Within BLYP, monoclinic CoGe (remark: doubtful: it includes the strain energy of another functional's geometry) is found to have a formation enthalpy of 0.0 eV per atom.

a Zr6CN5(010) slab (#65) (20.6 Å film) was studied in DFT (PBE), where its workfunction equals 2.0 eV.

Within r2SCAN meta-GGA, a ScTlS2(11-20) slab (#194) (5.6 Å film) is found to have an electron affinity of 3.1 eV.

The V_Ir^0 defect (site 1 of 2) in TiRuIr2O8 (#47) (24-atom cell, from the pure elements) was studied in PET-OMat-S (machine-learned potential), where its formation energy E_f equals 2.9 eV.

YLaSiGeO7 (#1) was studied in DFT (PBEsol), where its compression modulus equals 117 GPa.

ordered Ge0.5Si0.5O2 (#4) was studied in DFT (PBE), where its theoretical largest gap near EF equals 4.006 eV and its theoretical highest occupied to lowest unoccupied eigenvalue gap equals 4.006 eV.

Within PBE+D3(BJ), the V_F^0 defect in wurtzite H4NF (36-atom cell) is found to have a net spin magnetisation per cell of 0.958 μB and a largest atomic spin magnetic moment of 0.270 μB.

A two-dimensional structure of red HgI2 (5 layers) was studied in HSE06@PBE, where its VBM depth below vacuum equals 6.6 eV.

Within DFT (PBE), ordered PbGe2.5Si2.5 (#156) is found to have a density of states within about 0.4 eV of the Fermi energy of 0.104 states/eV per atom.

Within DFT-LDA, a sheet of 2H-WS2 (P63/mmc) (2 layers) is found to have a cleaving energy of 0.2 J/m^2.

Within DFT (PBE), ordered SrZr0.5Ti0.5O3 (#87) is found to have a theoretical Eg (direct) of 2.663 eV.

L12 FeNi3 was studied in DFT (PBEsol), where its cell parameter a equals 3.488 Å, its mass per unit volume equals 9.074 g cm⁻³, its average nearest-neighbour interatomic distance equals 2.466 Å and its minimum atomic pair distance r_min equals 2.466 Å. Experimentally, it has a = 3.545 Å (AuCu3 I type (L1_2)).

The (001) surface of rock-salt HfC (Fm-3m) (4.6 Å film) was studied in DFT (PBE), where its density of states within about 0.2 eV of the Fermi energy equals 0.128 states/eV per atom.

Within PBE+D3, InCu3O2 (#166) is found to have a density of states within about 0.2 eV of the Fermi energy of 0.084 states/eV per atom.

Within DFT-LDA, a Mg3Cu5(010) slab (#38) (6.0 Å film) is found to have a theoretical bandgap energy of 0.0 eV.

Within MACE-MPA-0 (machine-learned potential), Al3As2Sb (#156) is found to have a G_VRH of 30.25 GPa, a Young's modulus (Voigt–Reuss–Hill average) of 79.18 GPa, an elastic stiffness coefficient c11 of 107.5 GPa, an elastic stiffness coefficient c12 of 49.43 GPa, an elastic stiffness coefficient c13 of 44.00 GPa and an elastic stiffness coefficient c33 of 132.6 GPa.

The Si_Ge^0 defect in ordered TiSi0.5Ge0.5 (#12) (under +2.4% of biaxial strain in the (001) plane (on the ordered crystal's own axes), 36-atom cell, from the pure elements) was studied in SevenNet-0 (machine-learned potential), where its formation energy E_f equals -1.3 eV.

Within DFT (PBE), the (100) surface of SnSiO4 (Pmn21) (4.4 Å film) (remark: doubtful: it includes the strain energy of another functional's geometry) is found to have a surface energy σ of 1.4 J/m^2.

A sheet of MoSTe (P-3m1) (5 layers) was studied in PBE+D3(BJ) (remark: doubtful), where its electron affinity equals 3.6 eV.

Within DFT (PBE), YSc2Al2GaN6 (C2) is found to have an average volume per atom of 11 A^3/atom.

In3As2Sb (#1) was studied in BLYP, where its theoretical highest occupied to lowest unoccupied eigenvalue gap equals 0.000 eV.

Within MACE-MPA-0 (machine-learned potential), V2MoWO8 (P1) is found to have an elastic-constant Debye temperature TD of 503.6 K.

a FeCoB2(100) slab (#31) (9.0 Å film) was studied in DFT (PBEsol), where its magnetic moment equals 0.3 Bohr magnetons per atom.

Within DFT (PBEsol), the P_S defect (next to 1 Cd and 3 Hg) in ordered Cd0.5Hg0.5S0.5Te0.5 (#156) (1 in 8) is found to have a cell parameter a of 4.347 Å, a unit cell dimension c of 14.39 Å, an average of the 4 shortest interatomic distances from the doping site of 2.458 Å and a volumetric strain based on volume per atom of -0.462 %.

Within DFT (PBEsol), PtNiSi2 (#31) (remark: doubtful: it includes the strain energy of another functional's geometry) is found to have a formation enthalpy of -0.6 eV per atom.

Within HSE06 hybrid DFT, a MgTe3(100) slab (#113) (11.7 Å film) (remark: doubtful: the cells may differ in a second way, such as a distortion that only some of them made, so their differences needn't come from the stated change) is found to have a theoretical bandgap energy of 1.3 eV.

a marcasite-type FeSe2(100) slab (7.1 Å film) was studied in WC (remark: doubtful), where its theoretical bandgap energy equals 0.0 eV. In the lab, bulk FeSe2 (Pnnm) shows a band gap of 0.9 eV.

Within PW91, a B2 ScAg(110) slab (4.9 Å film) is found to have a density of states within about 0.2 eV of the Fermi energy of 1.259 states/eV per atom.

Within DFT (PBE), a Ta2C(11-20) slab (#166) (7.7 Å film) is found to have a density of states within about 0.2 eV of the Fermi energy of 0.821 states/eV per atom.

The V_Sb^0 defect (next to 3 Se and 3 Te) in GeSb2Se2Te2 (#160) (28-atom cell, from the pure elements) was studied in MACE-MPA-0 (machine-learned potential) (remark: doubtful: it includes the strain energy of another functional's geometry), where its formation energy E_f equals 0.5 eV.

ordered W0.5Mo0.5O3 (#7) was studied in DFT (PBE), where its cell parameter a equals 7.422 Å, its cell length b equals 5.533 Å, its unit cell dimension c equals 5.583 Å and its β (conventional cell) equals 90.25 degrees.

Within PBE0, the V_O^0 defect (next to 1 Ge and 2 Ti) in TiGeO4 (#65) (24-atom cell) is found to have a theoretical largest gap near EF of 3.115 eV and a theoretical highest occupied to lowest unoccupied eigenvalue gap of 3.115 eV.